Q: What does PET-OMAD-S (machine-learned potential) give for Ca3Mg4Sc in P4/mmm, no. 123 (remark: without LO-TO splitting)?
A: The ω_max(Γ) is 222 cm-1.